pristine p(2×2)-reconstructed Ge(100) with buckled dimers, P atom (in Cl2P; bonded to 2 Cl, and to Ge of the surface) of reacted PCl3 (split into Cl2P (on Ge) and Cl (on Ge)), at a coverage of 0.78/nm²
functional: r²SCAN+rVV10
remark: other products may be lower
shortest P-Cl bond distance: 2.08 Å
maximum bond distance r_max(P–Cl): 2.09 Å
bond length between adsorbate P and surface Ge: 2.37 Å
height along the surface normal, measured from the adsorbate-free slab's topmost heavy atom: 1.7 Å